{"compound": "N_O near the a-HfO₂/a-InGaZn₄O₇ interface", "system": "site in the amorphous InGaZn₄O₇ film, 0.8 Å off interface 2, bonds to 1 hafnium, 1 indium and 2 zinc", "method": "HISS", "remark": "one site in one model; shallow levels aren't counted; includes a wider rearrangement of the stack; a more oxidized form may be more stable", "stable charge state at the a-InGaZn₄O₇ VBM [e]": 5, "thermodynamically stable charge state for EF at the a-InGaZn₄O₇ CBM [e]": -1}